First-principles data

diamond(100)-(2×1) with H on both atoms of every dimer, one each, etch step Cl2(g) → 2 Cl (near the surface, with no covalent bond to it), with none of the surface's bonds parted (the first reaction of Cl2 near the C-C dimer bond of (*C)2(*CH)CH), surface unit cell of 1.01 nm²; r²SCAN+rVV10 (remark: its electronic state is in doubt); Bader charge of the reacting C atom at the transition state: 0.00 e